Compound & System & Functional & Remark & Core-level Mo 3d binding-energy shift (relative to the perfect crystal) [eV] \\
\hline
2H-MoS2 & substitutional N on the S site paired with substitutional N on the S site, 2H polytype, at the measured lattice, charge 0, atom: Mo with 2 N at 2.03 Å and 4 S at 2.38 Å, 2.0 Å from the defect & PBEsol ΔSCF on r2SCAN geometries & such values missed their lab check, which had only other elements & 0.13 \\